DFT results

Formula; Symmetry; System; Functional; Cell volume per atom [Å^3/atom]
MoIn4; Im-3m; -; HISS; 25.2
Mg2STe; #156; [0001] axis strained uniaxially by -2%; PET-OMat-S (machine-learned potential); 28.2
WTiSi2; #44; -; r2SCAN+D3(BJ)-ATM+SOC; 14.5
WMoSi4; #129; -; r2SCAN; 13.4
Zn4HgO5; I4/m; -; HSE06; 10.7
CaIrSn; #129; ε_biax = +1.5% in the (001) plane; r2SCAN+SOC; 23.6
Zn4SSe2Te; #82; -; PET-OMat-S (machine-learned potential); 24.1
Li3SeO4F; #215; -; r2SCAN; 11.0